First-principles data

| crystal | symmetry | functional | result |
|---|---|---|---|
| NbRuPtZn | I-4m2, No. 119 | r²SCAN | principal component of the electric field gradient at the niobium site -1.69 ×10²¹ V/m²; EFG asymmetry parameter η at the Nb site 0.00; absolute value of the nuclear quadrupole coupling constant of niobium 13.1 MHz; frequency of the uppermost Nb NQR line 2.18 MHz; principal component of the electric field gradient at the ruthenium site 2.98 ×10²¹ V/m²; EFG asymmetry parameter η at the Ru site 0.00 |
| Sc4Ni2ZnGa | R-3m, No. 166 | r²SCAN | Sc 3d orbital occupancy per atom 2.0; band center ε_3d − E_F of occupied Sc states -1.93 eV; Ni 3d orbital occupancy per atom 8.9; band center ε_3d − E_F of occupied Ni states -1.96 eV; Zn 3d orbital occupancy per atom 9.9; band center ε_3d − E_F of occupied Zn states -7.46 eV |